Crystal & Symmetry & System & Functional & Remark & Energy of formation [eV per atom] \\
\hline
ZrTaGe2Si2 & C2 & - & GGA-PBE & - & -0.43 \\
ZrSiC$_2$ & P3m1 & P3m1-type order, 38% pairs of dissimilar atoms & WC & doubtful: it includes the strain energy of another functional's geometry & -0.04 \\
TiCoNiSi2 & I-4m2 & - & PET-OMat-S (machine-learned potential) & - & -0.62 \\
BaNi$_2$As$_2$ & C2/m & - & GGA-PBE & - & -0.65 \\
Ti$_2$Se & P$\bar{3}$m1 & - & GGA-PBEsol & - & -0.69 \\
PdCoSi$_4$ & P4/mmm & - & GGA-PBE & - & -0.35 \\
MoTaS4 & P-6m2 & - & rev-vdW-DF2 & - & -1.10 \\
Hg$_2$ZnTe$_3$ & C2 & - & PBE+D3 & doubtful: it includes the strain energy of another functional's geometry & -0.17 \\